ordered Cd₀.₄Hg₀.₆Te in Cm, no. 8, neutral V_Cd, 30-atom cell, from the pure elements by PET-MAD-S 1.6 (machine-learned potential) => formation energy 2.29 eV